[SCAN] Ga6P5As [C222] (remark: doubtful: it includes the strain energy of another functional's geometry): formation energy = -0.44 eV atom⁻¹
[PET-OMat-S (machine-learned potential)] Mo4GaSe4S4 [Cm], -0.75% strain applied along the [001] axis: cell volume per atom = 19.2 A^3/atom
[RPBE] hafnium niobium nitride (HfNbN2) [P4/mmm]: cell volume per atom = 11.5 A^3/atom
[DFT (PBEsol)] hafnium zirconium tantalum oxide (Hf2ZrTaO8) [Amm2], -1.5% strain applied along the [010] axis (remark: doubtful: the average over energy may be far from the value at the Fermi level itself, and can even change the other way): mean density of states in a window of roughly ±0.4 eV centred on EF = 0.326 states/eV per atom
[PBEsol+D3(BJ)+SOC] ordered AlP0.5As0.5 [P-4m2]: hole effective mass (harmonic mean over directions) = 0.302 mₑ
[DFT (PBEsol)] ordered Sn0.125Si0.875 [P-4m2]: shear modulus (VRH average) = 52.74 GPa, E_VRH = 130.9 GPa, stiffness matrix element C11 = 161.4 GPa, stiffness matrix element C12 = 34.72 GPa, stiffness matrix element C13 = 57.27 GPa
[DFT-LDA] vanadium niobium selenide (VNbSe4) [P-6m2], (0001) plane strained biaxially by -1.6%: net magnetic moment μ = 0.12 μB per atom
[PBEsol+SOC] Th2SbPTe2 [P-4m2] (remark: doubtful: it includes the strain energy of another functional's geometry): formation energy = -1.07 eV atom⁻¹
[DFT-LDA] lithium gallate (LiGaO2) [P4/mmm], +0.8% strain applied along the [001] axis: electron effective mass m* = 0.20 mₑ
[DFT (r2SCAN)] sodium gallium telluride (NaGaTe2) [I4/mcm]: lowest ω_opt(Γ) (< 0 if imaginary) = 62.67 cm^-1
[DFT (r2SCAN)] HfSnS3O [Cm], +1.2% strain applied along the [010] axis: calculated band gap = 0.73 eV
[PET-OMat-S+D3(BJ) (machine-learned potential)] Ga3P2As [Imm2]: formation energy = -0.36 eV atom⁻¹